GAM run on Co2Nb3Rh [Cm] (remark: doubtful: it includes the strain energy of another functional's geometry) finished: energy relative to the composition-weighted average of NbRh and NbCo in their P2/m forms = 23.11 meV atom⁻¹